When an O atom (bonded to 3 In at 2.04 to 2.18 Å) in amorphous In-Ga-Zn oxide (In:Ga:Zn = 4:1:1) (defect-free, quenched sample 6) is calculated with r²SCAN with semicore states (remark: such values missed their lab check; a learned potential made the glass), the ¹⁷O quadrupolar coupling constant C_Q is 5.77 MHz.

We ran PBEsol (partly with r²SCAN force constants) + T-matrix and Boltzmann transport on Ga-site Al in indium gallium zinc oxide (space group R3m, no. 160) (RTA, T = 300 K, defect concentration 1×10²⁰ cm⁻³, charge state 0, ordered model) (remark: the same calculation in r2SCAN missed its lab check; the real, disordered material conducts heat much less well) and found that its phonon MFP at 50% thermal conductivity accumulation is 160 nm.

We ran r²SCAN + Landauer transport on the Cu/O/Cu sandwich with fcc (111) leads and an O coverage of 15.1 atoms/nm² (from bottom to top, no twist between close-packed directions, aligned leads) (remark: this method missed its lab check on sharp joins of pure metals; an idealized interface) and found that its resistance–area product (RA) is 2.24 fΩ m², its mean probability of electron backscattering at the interface is 71.4 % and its area-normalized Landauer conductance is 0.3187 ×10¹⁵ S/m².

When La-doped polar orthorhombic HfO₂ (Pca2₁) with La on 6.25% of cation sites and charge-compensating vacancies on 1.56% of O sites (epitaxially strained to the (001) plane of the polar phase at -3% biaxial strain, in its own lowest-energy orientation, single Hf₃₀La₂O₆₃ SQS) is calculated with r²SCAN+rVV10 (remark: not checked against measurements), the minimum pseudocubic lattice parameter is 4.892 Å, the middle pseudocubic lattice parameter is 5.106 Å and the max(apc, bpc, cpc) is 5.322 Å.

When zirconium mononitride (space group Fm3̄m, no. 225) (under [110] uniaxial tensile stress) is calculated with RPBE (remark: not checked against measurements; in r2SCAN an instability sets in before the peak), the engineering strain corresponding to the ideal tensile strength is 30 %.

When In-site Ta in wurtzite indium(III) nitride (space group P6₃mc, no. 186) (direction-averaged, q = +2, n_def = 1e20 cm⁻³, carrier-phonon scattering not included) is calculated with HSE06 (partly with r²SCAN force constants) + T-matrix and Boltzmann transport (remark: the same calculation in r2SCAN missed its lab check on dopants that give free carriers; the defect's scattering is probably a little low; from a small supercell, whose images affect the defect strongly), the 200 K lattice thermal conductivity is 112 W/m-K, the 400 K lattice thermal conductivity is 58.2 W/m-K and the 600 K lattice thermal conductivity is 39.6 W/m-K.

When monoclinic (P21/c) HfO2 with K on 6.25% of the cation sites and compensating vacancies on 4.69% of the O sites (stress-free, one quasi-random Hf30K2O61 cell) is calculated with r²SCAN (remark: not checked against measurements; the polar phase is strongly distorted), the total energy difference with respect to the polar Pca2_1 polymorph is -50.4 meV per formula unit.

We ran r²SCAN+rVV10 on polar orthorhombic (space group No. 29) Hf₀.₅Zr₀.₅O₂ co-substituted with Gd (12.5% of cation sites) and Si (6.25% of cation sites) plus compensating O-site vacancies (3.12% of O sites) (zero external stress, random alloy modelled by one Hf₁₃Zr₁₃Gd₄Si₂O₆₂ SQS) (remark: a more distorted form of the stress-free polar phase is lower) and found that its mean polar displacement of the anions from their fluorite sites is 0.237 Å.